Simulation summary

Q: What does r²SCAN give for a (101̄0) slab of 6H-BaO₃Ru?
A: The work function is 3.3 eV.

Q: What does r2SCAN+rVV10 give for a (111) slab of cubic HgY (Pm3̄m, cubic)?
A: The surface energy is 1.3 J/m².

Q: What does r²SCAN give for a (001) slab of tetragonal Hf₄N₄Nb (I4/m, tetragonal)?
A: The adsorption energy of F by r2SCAN is -2.347 eV.

Task: estimate the r²SCAN result for hexagonal BBe₃Fe₂ (P6₃/mmc, hexagonal) (elements: metals).
Answer: energy of the cheapest swap of two unlike atoms 0.13 eV

Q: What does r²SCAN give for an isolated Mn solute atom in C49 Si₂Ti?
A: The heat of solution of Mn is 0.34 eV, the heat of solution of Mn at saturation is 1.02 eV and the change of volume by one atom of Mn is 1.6 Å³.

Task: estimate the r²SCAN result for a (130) slab of orthorhombic CaCuIn₂ (Cmcm, orthorhombic).
Answer: surface energy 0.8 J/m²

Task: estimate the r²SCAN result for orthorhombic AlFeU (Amm2, orthorhombic) (remark: the magnetic order is undecided).
Answer: largest atomic moment 2.12 μB, magnetisation 0.22 T and size of the spin polarisation at Fermi level 43 %

Task: estimate the r²SCAN result for a (311) slab of cubic AsNi₇Si₁₆ (Fm3̄m, cubic) (treated as non-magnetic).
Answer: surface energy 1.0 J/m²

Task: estimate the RPBE result for a (010) slab of monoclinic Er₂FeSi₂ (C2/m, monoclinic) (slab: large).
Answer: adsorption energy of CH3 by RPBE -0.06 eV

Task: estimate the the study of a defect (r2SCAN, against HSE06's band edges) result for H in an interstitial position in cubic GaIn₃O₆ (Ia3̄, cubic).
Answer: defect's formation energy in mid-gap, under the growth that favours it -0.38 eV

Q: What does r2SCAN+rVV10 give for triclinic AgGa₃N₂₀O₅₆ (P1, triclinic)?
A: The density is 2.55 g/cm³, the energy above competing phases is 12 meV/atom and the cohesive energy is 3.74 eV/atom.

Q: What does r²SCAN give for α-TeO2 (P41212)?
A: The formation energy is -1.1 eV per atom.
Experimentally, it has a formation enthalpy of -321 kJ/mol, or -1.109 eV/atom (298 K).

Task: estimate the r2SCAN+rVV10 result for a (001) slab of tetragonal In₃O₂Y₆ (I4/mmm, tetragonal).
Answer: surface energy 0.8 J/m²

Task: estimate the the study of adsorption in HSE06 (starting from r2SCAN's structures) result for a (110) slab of tetragonal LiNiO₄Sb (P4₁22, tetragonal) (slab: large).
Answer: adsorption energy of NH3 by HSE06 -0.90 eV

Task: estimate the r2SCAN+rVV10 result for famatinite-type AsCu₃Se₄ (remark: 72% if the elements aren't told apart).
Answer: share of the equilibrium shape on its main form of face 57 %

Task: estimate the GW (G0W0@r2SCAN) result for zinc-blende BeS.
Answer: theoretical band gap 4.9 eV
In the lab, BeS (F-43m) shows a band gap of 5.5 eV.

Task: estimate the r²SCAN result for a (001) slab of tetragonal Au₄La (I4/mmm, tetragonal).
Answer: work function 3.8 eV

Q: What does r2SCAN+U give for monoclinic BaO₁₇V₁₀ (C2/c, monoclinic)?
A: The energy of a vacancy of O in a face is 4.14 eV.

Task: estimate the the study of a defect in HSE06 (with r2SCAN's lattice and size correction) result for a Cu-for-Na substitution in monoclinic ErNa₃O₈V₂ (P2₁/c, monoclinic) (remark: 4f levels left out).
Answer: defect's donor level by HSE06, below the conduction-band bottom 2.10 eV and defect's deepest level by HSE06, from the nearer band edge 2.10 eV

Task: estimate the PBEsol result for hexagonal PdTe.
Answer: magnetic moment 0.0 μB per atom

Task: estimate the r2SCAN+rVV10 result for trigonal CaO₆Ta₂ (P3̄1m, trigonal).
Answer: shear modulus 58 GPa and Young's modulus 149 GPa

Q: What does r²SCAN give for tetragonal Ge₂Hf₂Zr (P4/mbm, tetragonal)?
A: The surface energy of the lowest termination of the easiest face is 1.72 J/m².

Q: What does r²SCAN give for monoclinic O₁₉Os₄Sr₇ (C2/m, monoclinic)?
A: The shear modulus is 54 GPa and the Young's modulus is 139 GPa.

Task: estimate the HSE06 result for Li4Ge2O5 (Cm) (no spin).
Answer: theoretical least direct gap 4.85 eV and density 3.34 g/cm³